Calculations on the reaction O-GaCl2* + Sb(SiMe3)3 → O-GaCl(Sb(SiMe3)2)* + SiMe3Cl (ligand swap with a co-reactant; following O-H* + GaCl3 → O-GaCl2* + HCl; the grafted Ga is bonded to one O and one OH of the surface) on α-cristobalite SiO2(101) with 4.9 single silanols per nm² (1.63 nm² cell) with rev-vdW-DF2//r2SCAN+rVV10 (remark: not checked against measurements) yield an adsorption energy prior to reaction, negative for binding of -1.37 eV, a reaction energy from separated reactants to separated products of -0.65 eV, a reaction energy at the most stable site found, from separated reactants to separated products of -1.02 eV, a reaction energy excluding product desorption (separated reactants to adsorbed products) of -1.24 eV and an E_des (product) of 0.59 eV. With HSE06, we obtain for Sc on Hf's site next to Si on Hf's site in HfO2 (Pca21) (charge -2, spin 1/2, about C1 symmetry, nucleus: O with 3 Hf at 2.08 to 2.14 Å, 2.65 Å from the atom with the most spin) (remark: the electron may be partly the host's own) an oxygen-17 hyperfine interaction tensor eigenvalue closest to zero of -41.1 MHz, a ¹⁷O A-tensor eigenvalue of intermediate magnitude of -41.2 MHz, a principal component of A(¹⁷O) with the largest absolute value of -55.1 MHz and an A_iso^core(¹⁷O) of 2.92 MHz.